Q: What does HSE06 ΔSCF on r²SCAN geometries give for an In atom (with a share of the trapped electrons; neighbours O at 2.15, 2.23 and 2.40 Å; nearest metal Zn at 2.63 Å; 3.1 Å from the defect) at interstitial H (charge -1; as a hydroxyl; nearest metals Zn at 2.4 Å, Zn at 2.5 Å, Zn at 2.6 Å, In at 3.1 Å and Ga at 3.3 Å) in low-density amorphous InGaZnO$_4$ (5.24 g/cm³) (remark: not checked against measurements; a learned potential made the glass; metals trap two of the electrons, and in HSE06 such forms are almost never as stable as charge +1; includes a lasting rearrangement of the glass; without the cell's charged background, about 0.2 eV higher per unit of positive charge)?
A: The In 3d chemical shift in binding energy, referenced to the average of all In sites in the defect-free film is -0.10 eV.